We ran r2SCAN linear response on Y2Cu2O5 [Pbam] and found that its magnon bandwidth by linear response is 339 meV, its Curie-Weiss temperature by linear response is -211 K, its magnon speed by linear response is 98.9 km/s and its mean-field Néel temperature by linear response is 365 K.
We ran r2SCAN linear response on Y2CuO4 [I4/mmm] (remark: above the gap, and may be far too high) and found that its magnon bandwidth by linear response is 553 meV.
When Sr2CrTcO6 [R-3] is calculated with r2SCAN linear response, the magnon bandwidth by linear response is 195 meV, the Curie-Weiss temperature by linear response is 684 K and the mean-field Curie temperature by linear response is 684 K.